Simulation summary

Formula, Symmetry, System, Theory, Remark, Result, experiment
MoTe₄Br, No. 2, -, PBE+D3(BJ), -, mean atomic volume 29 Å^3/atom, -
GaIn₂P₂As, No. 8, -, DFT-r2SCAN, -, formation energy per atom -0.4 eV/atom, -
VCoSi (vanadium cobalt silicide), No. 216, "(110)-oriented surface, 7.7-Å-thick slab", DFT (LDA), doubtful: it includes the strain energy of another functional's geometry, surface energy 3.0 J/m2, -
HgS (mercury sulfide), -, "(110)-oriented film, ca. 12 Å thick", DFT (LDA), -, ionisation energy 5.7 eV, -
Hf₃TiO₈ (hafnium titanium oxide), No. 121, -, PBE+U, -, calculated band gap 3.7 eV, -
Fe2CoNi, Imm2, -, PET-OMat-S (machine-learned potential), -, mean atomic volume 11 Å^3/atom, -
TiIrSi₂ (titanium iridium silicide), No. 11, -, PET-OMat-S (machine-learned potential), -, mean atomic volume 14 Å^3/atom, -
CsI₃ (cesium iodide), No. 62, "(001)-oriented surface, 15.7-Å-thick slab", PW91, -, ionisation energy 6.1 eV, -
Si₃As₄, No. 215, -, PBE0, -, calculated band gap 1.7 eV, -
Mg₂Sn₂As₃ (magnesium tin arsenide), No. 160, "V_Sn⁰ (3-fold site), 28 atoms per supercell, pure elements as reference", DFT-PBEsol, doubtful: it includes the strain energy of another functional's geometry, energy of formation 1.1 eV, -
(100) HgZn₄Se₄Te surface, No. 44, 6.3-Å-thick slab, r2SCAN+D4, doubtful: it includes the strain energy of another functional's geometry, surface energy 0.5 J/m2, -
YNbO₄ (yttrium niobium oxide), No. 13, "(001)-oriented surface, 5.3-Å-thick slab", DFT (LDA), doubtful: it includes the strain energy of another functional's geometry, surface energy 1.4 J/m2, -
AlBNP, P-6m2, "Ti substituting for Al, under +1.5% of biaxial strain in the (0001) plane (on the ordered crystal's own axes), 12.5% Ti", HSEsol, "doubtful: the moment doesn't fit the electron count, so bands are partly filled on this k-mesh", calculated max. energy gap near E_F 1.099 eV; calculated gap between the highest occupied and lowest unoccupied levels 0.000 eV; net spin magnetization integrated over the cell 0.506 Bohr magnetons; largest atomic spin magnetic moment 0.034 Bohr magnetons, -
Mn2CuAuIn8, P422, -, DFT-PBEsol, not the ground state; doubtful: it includes the strain energy of another functional's geometry, formation energy per atom 0.0 eV/atom, -
intermetallic CoNiAl₂, No. 4, -, PET-OMat-S (machine-learned potential), -, formation energy per atom -0.5 eV/atom, -
V₂NbB₂C, No. 164, -, MACE-MPA-0 (machine-learned potential), -, formation energy per atom -0.5 eV/atom, -
Sr2ZnTeO6, Fm-3m, -, MACE-MPA-0 (machine-learned potential), -, mean atomic volume 13 Å^3/atom, -
LiF (lithium fluoride), -, "(110)-oriented surface, 15.6-Å-thick slab", DFT-r2SCAN, -, surface energy 0.9 J/m2, LiF (Fm-3m): surface energy 0.34 J/m² (single crystal)
ScCu2GaO4, P-3m1, "(11-20) surface, 7.7 Å film", MACE-MPA-0 (machine-learned potential), -, surface energy 0.9 J/m2, -
Cs₂PbGeBr₆, No. 87, -, DFT-PBE, -, mass per unit volume 4.389 g/cm^3; mean nearest-neighbour distance 3.033 Å; lattice parameter a 8.149 Å; lattice parameter c 11.68 Å; average distance from Pb to its 6 nearest neighbors 3.019 Å; average distance from Ge to its 6 nearest neighbors 2.812 Å, -
CoAl, R-3m, "neutral Al-on-Co antisite, 32-atom cell, Al-rich", SevenNet-l3i5 (machine-learned potential), -, energy of formation -0.4 eV, -
(001) rock-salt MgS surface, -, 12.9-Å-thick slab, DFT-PBE, -, ionisation energy 5.5 eV, -
BaPtSi3, I4mm, "Co substituting for Pt, 1 in 5", SevenNet-0 (machine-learned potential), -, ΔE_sub 1.2 eV, -
Sn₃S₂Se₄, No. 12, "2D sheet, 1 layer thick", PBE+D3(BJ), -, cleaving energy 0.3 J/m2, -
CdHg₂Se₃ (cadmium mercury selenide), No. 5, "V_Se⁰ (2-fold site), 24 atoms/cell", DFT-PBEsol, -, mean outward NN displacement Δr around the defect -0.532 Å; largest host-atom relaxation distance 0.613 Å, -
CuAu-ordered InGaP₂, No. 115, -, GFN1-xTB (tight binding), -, transverse acoustic velocity v_T in polycrystalline form 2.704 km s⁻¹; elastic Debye temperature θ_D 311.9 K, -
Ga₅PN₂As₂, No. 8, -, PET-OMat-S (machine-learned potential), -, "energy of mixing ΔE_mix (reference states: Ga₅P₃As₂ and Ga₅N₃As₂, both in space group R3m) 79.12 meV/atom", -
CuSnO₂ (copper tin oxide), No. 99, "2D sheet, 1 layer thick", vdW-DF, doubtful, E_vac − E_F 4.8 eV, -
SnPt₂Se₆ (tin platinum selenide), No. 148, -, PBE+D3(BJ), -, mean atomic volume 22 Å^3/atom, -
CoNiSi₂ (cobalt nickel silicide), No. 26, "(110)-oriented surface, 8.2-Å-thick slab", DFT-PBEsol, -, surface energy 2.0 J/m2, -
(112̄0) Ge₃Si surface, No. 160, "d_slab = 6.0 Å, hydrogen termination", DFT-PBEsol, -, conduction band minimum below the vacuum level 3.2 eV, -
InS (indium sulfide), -, 2D sheet, optB86b-vdW, -, ionisation energy 6.5 eV, -